{"compound": "rhombohedral H3LiMg", "space_group": "#148", "method": "PBEsol", "me* [m_e]": 0.50}